Calculated properties

Mg2VF6 in P4_2/mnm, for T = 300 K by r2SCAN+U -> median mean free path of heat carriers 27 nm, median v_g of heat-carrying phonons 3.5 km/s, thermal-conductivity-weighted median phonon lifetime 7.1 ps
CuV2F12 in P-1 by r2SCAN+rVV10 -> c_V(298 K) 0.751 J/g·K